ruthenium monosilicide (RuSi) in No. 221, Br_i diffusion, along the migration path, Br displaces a host Si atom and occupies its site by RPBE on rescaled r2SCAN geometries (remark: not checked against measurements; the small cell strains the interstitial, raising its energy; the small cell strains the saddle, raising its energy; the barrier differs much at the rougher settings that chose the path) → activation barrier for 3D migration neglecting zero-point vibrational energy 0.98 eV, activation energy for three-dimensional migration including r2SCAN zero-point energy 0.97 eV
tantalum disilicide (TaSi2) in No. 180, C_i diffusion by r2SCAN+rVV10 on rescaled r2SCAN geometries (remark: not checked against measurements) → activation barrier for 3D migration neglecting zero-point vibrational energy 0.81 eV, activation energy for three-dimensional migration including r2SCAN zero-point energy 0.75 eV